Simulation summary

According to r2SCAN+rVV10 shifted to the HSE06 gap, Au4AtCl3 (Cmm2) has a long-wavelength refractive index of 2.45, an ε$_{inf}$ of 5.99, a refractive index n (λ = 589 nm) of 2.63, an optical birefringence (λ → ∞) of 0.098, a 589 nm birefringence of 0.178 and a photon energy at which the direct absorption coefficient reaches 1 μm⁻¹ of 2.76 eV.